## MnP-type IrSi (100) surface (#62), 16.7 Å thin film
PET-OMAD-S (machine-learned potential) results
E_surf: 2.76 J/m2

## wolframite-type ZnWO₄ (001) surface, 10.0 Å thin film
DFT-PBEsol results
remark: doubtful: it includes the strain energy of another functional's geometry
E_surf: 1.17 J/m2

## trigonal HfZrTiN₃ (112̄0) surface (#156), 7.8 Å thin film
SevenNet-0 (machine-learned potential) results
E_surf: 2.25 J/m2

## tetragonal TiBrCl (100) surface (#129), 11.5 Å thin film
DFT-PBE results
remark: doubtful: the reference from which the result counts may be unsound
E_surf: 0.10 J/m2